DFT results

With RPBE//rev-vdW-DF2, we obtain for Si2Cl6 on Si-terminated Mo3Si(110) with 14.8 F atoms per nm² preadsorbed (1.35 nm² cell) (remark: the same calculation in rev-vdW-DF2 missed its lab check on clean surfaces; the surface itself rearranges; the layer rearranges into a lower form than its reference; may include a further rebuilding of the surface; it binds differently on the clean surface) a ΔΔE_ads vs. clean surface (positive = weaker binding) of -0.70 eV.
Calculations on an O atom (bonded to 2 In and 1 Ga; 3.02 Å from the defect) at interstitial H (charge -1; as a hydroxyl; nearest metals Ga at 2.4 Å, In at 2.8 Å, In at 3.0 Å, In at 3.2 Å and Ga at 3.2 Å) in a-InGaZnO (In:Ga:Zn = 3:2:1) with DFT (r2SCAN) (remark: not checked against measurements; a learned potential made the glass; it may ionize in a larger cell; metals trap two of the electrons, and in HSE06 such forms are almost never as stable as charge +1; includes a lasting rearrangement of the glass; without the cell's charged background, about 0.2 eV higher per unit of positive charge; with the core hole its sign may differ) yield an O 1s binding energy shift in the initial-state approximation, relative to the O mean in the pristine film of -0.06 eV and a change in the atom's initial-state O 1s binding energy on introducing the defect of 0.19 eV.
With DFT (r2SCAN), we obtain for a Ga atom (bonded to 4 O and 1 H; to 4 O without the defect; 1.78 Å from the defect) at an O vacancy with one H 3.1 Å away (charge -1; as H on metal; the missing O was bonded to 2 Ga and 1 Zn; the metals nearest to the vacant site are In at 1.8 Å, Zn at 2.1 Å, Ga at 2.7 Å, In at 3.0 Å and Ga at 3.1 Å) in a-InGaZnO (In:Ga:Zn = 1:1:2) (remark: such values missed their lab check; a learned potential made the glass; it may ionize in a larger cell; metals trap two of the electrons, and in HSE06 such forms are almost never as stable as charge +1) a ⁷¹Ga quadrupole coupling C_Q (eQV_zz/h) of 22.4 MHz and an asymmetry parameter η of the electric field gradient tensor of 0.31.
With RPBE//r2SCAN+rVV10, we obtain for the etch step (*Ge)Ge(OH)3 + H2O(g) + NH3(g) → *GeH + Ge(OH)4(g) + NH3(g) (H2O breaking the last Ge-Ge back bond, with NH3 as the proton's relay; once the site has reacted with 2 H2O) on Ge(111) surface with each topmost Ge atom bonded to one H atom (1.25 nm² cell) (remark: not checked against measurements) a coadsorption energy E_coads of both reactant molecules (negative = bound) of -0.45 eV.